LuNiAl (space group P-62m) / r2SCAN / compression modulus 109 GPa
Tl2Hg3Te4 (space group No. 15) / r2SCAN+rVV10 / compression modulus 25 GPa